We ran r2SCAN meta-GGA on Cu at an interstitial site (Cu_i) in Ta3Os3Be2Si (P-62m) and found that its interstitial copper binding energy is -3.04 eV, its effective volume of one added copper atom is 16.0 Å3 and its net spin moment change of the simulation cell after inserting one copper atom is 0.00 μB.